DFT results

HfSe2, ultrathin sheet, with the lattice vectors of NbSe2
functional: DFT (PBEsol)
WF: 5.14 eV

VSe2, ultrathin sheet
functional: HSEsol
remark: doubtful: this k-mesh is coarse for a metal
WF: 4.90 eV

AgGaSSe, sheet
functional: HSE06 hybrid DFT
remark: doubtful: this k-mesh is coarse for a metal
WF: 5.70 eV

NbTe2, ultrathin sheet
functional: revPBE
WF: 4.39 eV

WZrSe4, ultrathin sheet
functional: DFT (PBEsol)
WF: 5.59 eV

TiSSe, sheet, -2.4% uniaxial strain in its plane, at right angles to a shortest lattice vector
functional: revPBE
WF: 5.38 eV

MnTe, sheet
functional: DFT (PBEsol)
WF: 4.19 eV

CuFeCl4, ultrathin sheet, under an in-plane biaxial strain of -0.5%
functional: DFT (PBE)
WF: 6.32 eV

ZrSeTe, sheet
functional: DFT (PBEsol)
WF: 4.96 eV

TaWS2Se2, ultrathin sheet, -0.8% in-plane uniaxial strain perpendicular to the shortest lattice vector
functional: r2SCAN meta-GGA
remark: doubtful
WF: 5.70 eV

HfTe2, sheet
functional: HSE06 hybrid DFT
remark: doubtful: this k-mesh is coarse for a metal
WF: 4.66 eV

VOCl, ultrathin sheet
functional: DFT (PBEsol)
WF: 5.20 eV

ZrTe5, sheet, +0.8% biaxial strain in its plane
functional: DFT (PBEsol)
remark: doubtful
WF: 4.44 eV

As, ultrathin sheet
functional: DFT-LDA
remark: doubtful
WF: 4.11 eV

Ni2SeTe, sheet
functional: AM05
remark: doubtful
WF: 4.83 eV

SnSeTe, sheet
functional: DFT-LDA
remark: doubtful
WF: 5.12 eV

Cr2PbGeI2, ultrathin sheet
functional: DFT (PBE)
remark: doubtful
WF: 4.52 eV

VSnS2Se2, sheet, +0.75% uniaxial strain in its plane, at right angles to a shortest lattice vector
functional: AM05
WF: 5.53 eV

VWMoS6, ultrathin sheet
functional: optB86b-vdW
WF: 5.92 eV

ZrCl, ultrathin sheet, under an in-plane biaxial strain of +1.6%
functional: r2SCAN meta-GGA
remark: doubtful
WF: 3.66 eV

NbSnS4, ultrathin sheet
functional: WC
remark: doubtful
WF: 5.61 eV

MoReSe4, ultrathin sheet, with the lattice vectors of MoReS4
functional: DFT (PBE)
WF: 4.24 eV

AgF2, ultrathin sheet
functional: DFT-LDA
WF: 7.43 eV

NiO, ultrathin sheet
functional: MS2
remark: doubtful: the run may have ended in a false, metastable or unconverged electronic or spin state
WF: 4.76 eV

ordered SnSe0.75S0.25Te, ultrathin sheet, under an in-plane biaxial strain of -1%
functional: HSE03
remark: doubtful
WF: 5.69 eV

ReSSe, ultrathin sheet
functional: DFT-LDA
remark: doubtful
WF: 4.50 eV

C, ultrathin sheet
functional: DFT (PBEsol)
WF: 4.31 eV

TiVSnS6, ultrathin sheet
functional: r²SCAN+rVV10
WF: 6.00 eV

MoReS4, ultrathin sheet
functional: DFT-LDA
WF: 4.67 eV

Ti3SnS8, sheet, on the lattice of Zr3SnS8
functional: DFT (PBE)
remark: doubtful
WF: 6.55 eV

MnGa2S4, ultrathin sheet, under an in-plane biaxial strain of +1.5%
functional: PBE+rVV10L
remark: doubtful
WF: 5.72 eV

WTe2, ultrathin sheet, under an in-plane biaxial strain of +0.75%
functional: r2SCAN meta-GGA
remark: doubtful
WF: 4.72 eV